DFT results

CH3N(ads) → CH3(ads) + N(ads) on IrAl(110) with mixed Al/Ir termination by harmonic transition-state theory on r2SCAN+rVV10//rev-vdW-DF2 (remark: the same calculation in rev-vdW-DF2 missed its lab check on barriers) -> log10 of the forward rate constant in s⁻¹ (200 °C) -6.8, log10 of the forward rate constant in s⁻¹ (300 °C) -3.3, log10 of the forward rate constant in s⁻¹ (400 °C) -0.8, log10 of the backward rate constant in s⁻¹ (300 °C, per site at unit coverages) -0.2
CCN* dissociation to C2* + N* on the (110) face of the γ phase of TiAl, Al-terminated by harmonic transition-state theory on r2SCAN+rVV10//rev-vdW-DF2 (remark: the same calculation in rev-vdW-DF2 missed its lab check on barriers; the slab's lower magnetic state isn't used) -> log10 of the forward rate constant in s⁻¹ (200 °C) 7.8, log10 of the forward rate constant in s⁻¹ (300 °C) 8.7, log10 of the forward rate constant in s⁻¹ (400 °C) 9.4, log10 of the backward rate constant in s⁻¹ (300 °C, per site at unit coverages) 0.6
reaction MoO2Cl2* + SiCl3* → MoO2Cl* + SiCl4* on Mo/Si-terminated tetragonal MoSi2(110) by harmonic transition-state theory on r2SCAN+rVV10//rev-vdW-DF2 (remark: the same calculation in rev-vdW-DF2 missed its lab check on barriers) -> log10 of the forward rate constant in s⁻¹ (200 °C, per site at unit coverages) 4.2, log10 of the forward rate constant in s⁻¹ (300 °C, per site at unit coverages) 5.8, log10 of the forward rate constant in s⁻¹ (400 °C, per site at unit coverages) 6.9, log10 of the backward rate constant in s⁻¹ (300 °C, per site at unit coverages) 10.1
the reaction CuCl* + Al* → AlCl* + Cu* on Al-terminated θ-CuAl2(001) precovered with 15.7 Al per nm², 1.46 nm² cell by harmonic transition-state theory on RPBE//rev-vdW-DF2 (remark: the surface itself rearranges; an adsorbed state may be short-lived; it may split as it lands; the barrier may be too low, as DFT didn't follow the whole path; only an estimate, as no saddle converged) -> log10 of the forward rate constant in s⁻¹ (200 °C, per site at unit coverages) 8.4, log10 of the forward rate constant in s⁻¹ (300 °C, per site at unit coverages) 9.1, log10 of the forward rate constant in s⁻¹ (400 °C, per site at unit coverages) 9.7
the reaction cyclo[CH(SiH2)CHCHCHCH]* → cyclo[CH(SiH)CHCHCHCH]* + H* on Si-terminated CoSi2(111) by harmonic transition-state theory on r2SCAN+rVV10//rev-vdW-DF2 (remark: the same calculation in rev-vdW-DF2 missed its lab check on barriers) -> log10 of the forward rate constant in s⁻¹ (200 °C) 10.5, log10 of the forward rate constant in s⁻¹ (300 °C) 11.1, log10 of the forward rate constant in s⁻¹ (400 °C) 11.5, log10 of the backward rate constant in s⁻¹ (300 °C, per site at unit coverages) 6.7
BN_ads → B_ads + N_ads on Al3Ti(110), Al-terminated by harmonic transition-state theory on rev-vdW-DF2 (remark: this method missed its lab check on barriers) -> log10 of the forward rate constant in s⁻¹ (200 °C) 0.2, log10 of the forward rate constant in s⁻¹ (300 °C) 2.4, log10 of the forward rate constant in s⁻¹ (400 °C) 3.9
the reaction cyclo[CH(SiCl)CHCHCHCH]* → cyclo[CH(Si)CHCHCHCH]* + Cl* on Si-terminated Mo3Si(110) by harmonic transition-state theory on r2SCAN+rVV10//rev-vdW-DF2 (remark: the same calculation in rev-vdW-DF2 missed its lab check on barriers) -> log10 of the forward rate constant in s⁻¹ (200 °C) 6.4, log10 of the forward rate constant in s⁻¹ (300 °C) 7.8, log10 of the forward rate constant in s⁻¹ (400 °C) 8.8, log10 of the backward rate constant in s⁻¹ (300 °C, per site at unit coverages) 9.9
CH3CH2CH2C(ads) → CH3CH2CHC(ads) + H(ads) on Al3Sc(111) with mixed Al/Sc termination by harmonic transition-state theory on RPBE//rev-vdW-DF2 -> log10 of the forward rate constant in s⁻¹ (200 °C) 8.3, log10 of the forward rate constant in s⁻¹ (300 °C) 9.2, log10 of the forward rate constant in s⁻¹ (400 °C) 9.9, log10 of the backward rate constant in s⁻¹ (300 °C, per site at unit coverages) 5.5
SiCl3CH3* → CH3* + SiCl3* on Si-terminated IrSi(011) (b < a < c) by harmonic transition-state theory on optB88-vdW//rev-vdW-DF2 (remark: the same calculation in rev-vdW-DF2 missed its lab check on barriers; only an estimate, as no saddle converged) -> log10 of the forward rate constant in s⁻¹ (200 °C) -1.3, log10 of the forward rate constant in s⁻¹ (300 °C) 1.0, log10 of the forward rate constant in s⁻¹ (400 °C) 2.7, log10 of the backward rate constant in s⁻¹ (300 °C, per site at unit coverages) -9.0, log10 of the reaction probability per collision from the gas (300 °C) -10.3
Rh(CH2CHCH2)* ⟶ Rh(CH2CHCH)* + H* at the Si-terminated (011) facet of RhSi (MnP structure type, lattice constants b < a < c) by harmonic transition-state theory on RPBE//rev-vdW-DF2 (remark: the barrier may be too low, as DFT didn't follow the whole path) -> log10 of the forward rate constant in s⁻¹ (200 °C) -0.9, log10 of the forward rate constant in s⁻¹ (300 °C) 1.4, log10 of the forward rate constant in s⁻¹ (400 °C) 3.1, log10 of the backward rate constant in s⁻¹ (300 °C, per site at unit coverages) 8.8
reaction of adsorbed Ta(CH3O)3N with adsorbed H to form adsorbed Ta(CH3O)2N and CH3OH on the N-terminated (10-11) surface of ε-TaN by harmonic transition-state theory on optB88-vdW//rev-vdW-DF2 (remark: the same calculation in rev-vdW-DF2 missed its lab check on barriers; the saddle is only one stage's, and another may be higher; DFT didn't follow the whole path) -> log10 of the forward rate constant in s⁻¹ (200 °C, per site at unit coverages) -9.6, log10 of the forward rate constant in s⁻¹ (300 °C, per site at unit coverages) -5.6, log10 of the forward rate constant in s⁻¹ (400 °C, per site at unit coverages) -2.8, log10 of the backward rate constant in s⁻¹ (300 °C, per site at unit coverages) 4.8
the reaction H2* + Cl* → HCl* + H* on Si-terminated PtSi(011) (axes b < a < c) by harmonic transition-state theory on rev-vdW-DF2 (remark: this method missed its lab check on barriers) -> log10 of the forward rate constant in s⁻¹ (200 °C, per site at unit coverages) -1.6, log10 of the forward rate constant in s⁻¹ (300 °C, per site at unit coverages) 0.4, log10 of the forward rate constant in s⁻¹ (400 °C, per site at unit coverages) 1.7, log10 of the backward rate constant in s⁻¹ (300 °C, per site at unit coverages) 8.5
the reaction CH3C(O)2CHC(CH3)O* → CH3C(O)2CHC(CH2)O* + H* on Mo(110) by harmonic transition-state theory on rev-vdW-DF2 (remark: this method missed its lab check on barriers) -> log10 of the forward rate constant in s⁻¹ (200 °C) 9.1, log10 of the forward rate constant in s⁻¹ (300 °C) 9.8, log10 of the forward rate constant in s⁻¹ (400 °C) 10.2, log10 of the backward rate constant in s⁻¹ (300 °C, per site at unit coverages) 4.8
CH3CH2C* → CH3CHC* + H* on the Al-terminated Al3Ta(110) surface by harmonic transition-state theory on r2SCAN+rVV10//rev-vdW-DF2 (remark: the same calculation in rev-vdW-DF2 missed its lab check on barriers) -> log10 of the forward rate constant in s⁻¹ (200 °C) 2.8, log10 of the forward rate constant in s⁻¹ (300 °C) 4.5, log10 of the forward rate constant in s⁻¹ (400 °C) 5.7, log10 of the backward rate constant in s⁻¹ (300 °C, per site at unit coverages) 7.2
loss of one O atom from adsorbed PF2O to the Pt(111) surface, leaving PF2* and O* by harmonic transition-state theory on optB88-vdW//rev-vdW-DF2 (remark: the same calculation in rev-vdW-DF2 missed its lab check on barriers) -> log10 of the forward rate constant in s⁻¹ (200 °C) -9.5, log10 of the forward rate constant in s⁻¹ (300 °C) -5.6, log10 of the forward rate constant in s⁻¹ (400 °C) -2.9, log10 of the backward rate constant in s⁻¹ (300 °C, per site at unit coverages) 2.0
SiF2CH3(ads) → CH3(ads) + SiF2(ads) on mixed-terminated (Ni/Si) NiSi(111) by harmonic transition-state theory on optB88-vdW//rev-vdW-DF2 (remark: the same calculation in rev-vdW-DF2 missed its lab check on barriers; a stray imaginary mode, so a lower structure may lie near) -> log10 of the forward rate constant in s⁻¹ (200 °C) 2.2, log10 of the forward rate constant in s⁻¹ (300 °C) 4.0, log10 of the forward rate constant in s⁻¹ (400 °C) 5.3, log10 of the backward rate constant in s⁻¹ (300 °C, per site at unit coverages) 1.1
SiCl2N(CH3)2* dissociation to N(CH3)2* and SiCl2* on the Si termination of ZrSi2(021) (c < a < b setting) by harmonic transition-state theory on RPBE//rev-vdW-DF2 -> log10 of the forward rate constant in s⁻¹ (200 °C) 5.1, log10 of the forward rate constant in s⁻¹ (300 °C) 6.4, log10 of the forward rate constant in s⁻¹ (400 °C) 7.3, log10 of the backward rate constant in s⁻¹ (300 °C, per site at unit coverages) 3.2
reaction Ru(Cp)* + O* → Ru(cyclo[CCHCHCHCH])* + OH* on Ru(10-15) by harmonic transition-state theory on optB88-vdW//rev-vdW-DF2 (remark: the same calculation in rev-vdW-DF2 missed its lab check on barriers; the barrier may be far too high, as the path may not begin at the reactant's lowest pose) -> log10 of the forward rate constant in s⁻¹ (200 °C, per site at unit coverages) -2.9, log10 of the forward rate constant in s⁻¹ (300 °C, per site at unit coverages) -0.1, log10 of the forward rate constant in s⁻¹ (400 °C, per site at unit coverages) 1.9, log10 of the backward rate constant in s⁻¹ (300 °C, per site at unit coverages) 3.5
H transfer from adsorbed acac to the Co(0001) surface to form adsorbed CH3C(O)CHC(CH2)O, acac: acetylacetonate by harmonic transition-state theory on RPBE//rev-vdW-DF2 -> log10 of the forward rate constant in s⁻¹ (200 °C) 3.9, log10 of the forward rate constant in s⁻¹ (300 °C) 5.6, log10 of the forward rate constant in s⁻¹ (400 °C) 6.8, log10 of the backward rate constant in s⁻¹ (300 °C, per site at unit coverages) 6.0
CO loss from cyclo[C(CCO)CCHCHCH]* on Rh(211) to give cyclo[C(C)CCHCHCH]* and CO* by harmonic transition-state theory on RPBE//rev-vdW-DF2 -> log10 of the forward rate constant in s⁻¹ (200 °C) 9.5, log10 of the forward rate constant in s⁻¹ (300 °C) 10.1, log10 of the forward rate constant in s⁻¹ (400 °C) 10.6, log10 of the backward rate constant in s⁻¹ (300 °C, per site at unit coverages) 1.6
the reaction H2O* + O* → 2 OH* on Al-terminated RuAl(100) by harmonic transition-state theory on optB88-vdW//rev-vdW-DF2 (remark: the same calculation in rev-vdW-DF2 missed its lab check on barriers; no saddle, as the path falls straight to the products) -> log10 of the forward rate constant in s⁻¹ (200 °C, per site at unit coverages) 13.0, log10 of the forward rate constant in s⁻¹ (300 °C, per site at unit coverages) 13.1, log10 of the forward rate constant in s⁻¹ (400 °C, per site at unit coverages) 13.1, log10 of the backward rate constant in s⁻¹ (300 °C, per site at unit coverages) 4.7
P2(a) → 2 P(a) step on a TaSi2(10-12) slab with Si termination by harmonic transition-state theory on rev-vdW-DF2 (remark: this method missed its lab check on barriers; the surface itself rearranges) -> log10 of the forward rate constant in s⁻¹ (200 °C) 6.6, log10 of the forward rate constant in s⁻¹ (300 °C) 7.7, log10 of the forward rate constant in s⁻¹ (400 °C) 8.5
loss of one H atom from adsorbed CH3C(CH2)(CH3)NH2 to the Ni(111) surface, leaving CH3C(CH)(CH3)NH2* and H* by harmonic transition-state theory on RPBE//rev-vdW-DF2 -> log10 of the forward rate constant in s⁻¹ (200 °C) 9.0, log10 of the forward rate constant in s⁻¹ (300 °C) 9.8, log10 of the forward rate constant in s⁻¹ (400 °C) 10.3, log10 of the backward rate constant in s⁻¹ (300 °C, per site at unit coverages) 7.5
surface step N2H4* + F* → NH2NH* + HF* on an Ir(111) slab carrying 7.8 preadsorbed F atoms per nm², 1.03 nm² of surface per periodic cell by harmonic transition-state theory on RPBE//rev-vdW-DF2 (remark: a lower minimum lies just before the saddle; may be too fast, as any rise to the separated fragments isn't counted) -> log10 of the forward rate constant in s⁻¹ (200 °C, per site at unit coverages) 8.0, log10 of the forward rate constant in s⁻¹ (300 °C, per site at unit coverages) 8.9, log10 of the forward rate constant in s⁻¹ (400 °C, per site at unit coverages) 9.6